DFT results

Crystal; Symmetry; Case; expt.; Method; Remark; Result
orthorhombic tridymite (silica); No. 20; -; SiO2 (amorphous): electron mass = 0.5 m_e (film, tunnelling effective mass, thermally grown thin oxide, Fowler-Nordheim tunnelling); DFT (PBE); -; conduction-band effective mass 0.55 m0
MoW; No. 67; +2% biaxial strain in the (010) plane; -; WC; -; theoretical band gap Eg 0.0 eV
4H-silicon carbide; No. 186; -2.4% biaxial strain in the (0001) plane; unstrained SiC (4H, P63mc): hole mass = 1 m_e (density-of-states); DFT (PBEsol); -; "hole conductivity effective mass (directional harmonic mean) 0.740 m0; strain energy Es 22.42 meV/atom; average in-plane stress (tensile positive) -15.40 GPa"
lonsdaleite silicon; -; +2.4% biaxial strain in the (0001) plane; -; r2SCAN meta-GGA; -; wavenumber of the lowest-lying optical phonon at the Brillouin zone centre (negative if imaginary) 109.6 cm-1
WNb; No. 65; at 3 GPa; -; SCAN; -; D(E) averaged from about 0.2 eV below to about 0.2 eV above EF 0.590 states/eV per atom
iron(II) iodide; -; isolated sheet, +1% biaxial strain in its plane; -; DFT (PBE); not the ground state; work function 4.9 eV
BiKO2; No. 166; -; -; HSE06@PBE; -; theoretical band gap Eg 1.9 eV
AlGaN2; No. 156; -; -; PET-OMat-S+D3(BJ) (machine-learned potential); -; volume per atom 11 A^3/atom
HgZn4Te5; I-4; -; -; Stillinger-Weber (force field); -; wavenumber of the lowest-lying optical phonon at the Brillouin zone centre (negative if imaginary) 63.93 cm-1
Ca2Si2AsP2Cl3; No. 8; on the lattice of Ca2Si2AsP2Br3; -; DFT (PBEsol); doubtful: the result may have an error that comes from the set-up or the analysis; Cl-site bond distance averaged over the first neighbor shell 2.788 Å
VNiSr3O7; No. 107; -; -; PBE+U; -; magnetization M 0.1 μ_B/atom
GeSiCSn; P3m1; +0.8% biaxial strain in the (0001) plane; -; r2SCAN meta-GGA; -; "strain energy Es 1.810 meV/atom; average in-plane stress (tensile positive) 1.928 GPa"